Computed values

| compound | case | theory | remark | Δlog₁₀(uptake rate) at 250 °C (bare Ge minus SiO2) | Δlog₁₀(uptake rate) at 400 °C (bare Ge minus SiO2) | Δlog₁₀(uptake rate) at 550 °C (bare Ge minus SiO2) |
|---|---|---|---|---|---|---|
| bare Ge(100), with buckled dimers (p(2×2)) versus amorphous SiO2 with 4.1 OH per nm² | initial uptake of SnCl4 with no inhibitor, precursor at 10 Pa | transition-state theory on optB88-vdW//r2SCAN+rVV10 (no better than guessing on published processes) | r2SCAN+rVV10 missed its lab check on sticking probabilities; first steps on ideal surfaces, not a film's selectivity; one patch of a glass that a learned potential made; the slab has a lower form; this approach missed its lab check on selectivity; uptake on SiO2 may be too low; uptake on bare Ge may be too high | 4.2 | 4.3 | 4.2 |